First-principles data

a Si vacancy near the interface of SiO2 on the polar faces of 4H-SiC (model 3), 0.6 Å into the 4H-SiC from interface 1, the Si face, (0001), of 4H-SiC against SiO2, at a site bonded to 3 C + 1 O by TASK (remark: one site in one model; the defect moves or rebonds away from this site; includes a wider rearrangement of the stack; its rebonding leaves an atom further out short of a bond; a broken-symmetry spin state; the same calculation in HSE06 missed its lab check) => defect level (+2/+1) above EV of 4H-SiC 0.54 eV, defect level (+1/0) above EV of 4H-SiC 1.88 eV